Calculations on Ru2Cu7 in Immm with r2SCAN yield a mean atomic volume of 12.1 Å³/atom.
With SevenNet-l3i5 (machine-learned potential), we obtain for PdIn8 in I4/mmm (remark: doubtful: it relaxed to a cell whose proportions differ from the given one's by over 8%) a mean atomic volume of 26.3 Å³/atom.
With PBEsol, we obtain for Ti5In4Ga in P4/mmm (-1.5% uniaxial strain along [110]) a mean atomic volume of 17.6 Å³/atom.
Calculations on RbAg3I6 in Cmmm (at 3 GPa) with PET-OMAD-S (machine-learned potential) yield a mean atomic volume of 31.9 Å³/atom.